Computed values

crystal  space group  method  result
BiAlO3  R3m  r2SCAN shifted to the HSE06 gap with spin–orbit coupling  static refractive index n(0) 2.26; electronic contribution to the dielectric constant 5.11; real refractive index (589 nm) 2.36; long-wavelength birefringence 0.069; birefringence value (Δn) at λ = 589 nm 0.097; reciprocal dispersive power 18
RbAg2PSe4  I222  r2SCAN+rVV10 shifted to the HSE06 gap  static refractive index n(0) 2.50; electronic contribution to the dielectric constant 6.24; real refractive index (589 nm) 2.72; long-wavelength birefringence 0.171; birefringence value (Δn) at λ = 589 nm 0.210; absorption threshold for vertical transitions at α = 1 μm⁻¹ 2.49 eV
YAtBr2  C2/m  r2SCAN+rVV10 shifted to the HSE06 gap  static refractive index n(0) 2.00; electronic contribution to the dielectric constant 3.98; real refractive index (589 nm) 2.07; long-wavelength birefringence 0.097; birefringence value (Δn) at λ = 589 nm 0.121; reciprocal dispersive power 18
Ce2HTe2F  P-6m2  r2SCAN shifted to the HSE06 gap  static refractive index n(0) 2.56; electronic contribution to the dielectric constant 6.54; real refractive index (589 nm) 2.78; long-wavelength birefringence 0.120; birefringence value (Δn) at λ = 589 nm 0.175; absorption threshold for vertical transitions at α = 1 μm⁻¹ 2.30 eV
CsRbRu2S4  Cm  r2SCAN+rVV10 shifted to the HSE06 gap  static refractive index n(0) 3.12; electronic contribution to the dielectric constant 9.71; real refractive index (589 nm) 2.87; long-wavelength birefringence 1.242; birefringence value (Δn) at λ = 589 nm 1.632; absorption threshold for vertical transitions at α = 1 μm⁻¹ 1.22 eV
V3(PO4)2  P-1  r2SCAN+U shifted to the HSE06 gap  static refractive index n(0) 1.77; electronic contribution to the dielectric constant 3.14; real refractive index (589 nm) 1.80; long-wavelength birefringence 0.028; birefringence value (Δn) at λ = 589 nm 0.029; reciprocal dispersive power 41
PrMoO4Br  P-1  r2SCAN shifted to the HSE06 gap  static refractive index n(0) 1.98; electronic contribution to the dielectric constant 3.92; real refractive index (589 nm) 2.03; long-wavelength birefringence 0.157; birefringence value (Δn) at λ = 589 nm 0.175; reciprocal dispersive power 25
C12H8Cl6O2  P-1  r2SCAN+rVV10 shifted to the HSE06 gap  static refractive index n(0) 1.74; electronic contribution to the dielectric constant 3.04; real refractive index (589 nm) 1.77; long-wavelength birefringence 0.172; birefringence value (Δn) at λ = 589 nm 0.193; reciprocal dispersive power 35
K2CeW3O12  R-3m  r2SCAN shifted to the HSE06 gap  static refractive index n(0) 2.11; electronic contribution to the dielectric constant 4.44; real refractive index (589 nm) 2.21; long-wavelength birefringence 0.070; birefringence value (Δn) at λ = 589 nm 0.081; reciprocal dispersive power 15
BaCaMgSbP  Cmc21  r2SCAN+rVV10 shifted to the HSE06 gap  static refractive index n(0) 2.89; electronic contribution to the dielectric constant 8.37; real refractive index (589 nm) 3.45; long-wavelength birefringence 0.049; birefringence value (Δn) at λ = 589 nm 0.483; absorption threshold for vertical transitions at α = 1 μm⁻¹ 1.50 eV
ZnMoF6  R-3  r2SCAN+U shifted to the HSE06 gap  static refractive index n(0) 1.61; electronic contribution to the dielectric constant 2.60; real refractive index (589 nm) 1.64; long-wavelength birefringence 0.017; birefringence value (Δn) at λ = 589 nm 0.024; absorption threshold for vertical transitions at α = 1 μm⁻¹ 4.53 eV
Ba3AlP3  Cmce  r2SCAN+rVV10 shifted to the HSE06 gap  static refractive index n(0) 2.79; electronic contribution to the dielectric constant 7.81; real refractive index (589 nm) 3.30; long-wavelength birefringence 0.109; birefringence value (Δn) at λ = 589 nm 0.381; absorption threshold for vertical transitions at α = 1 μm⁻¹ 1.46 eV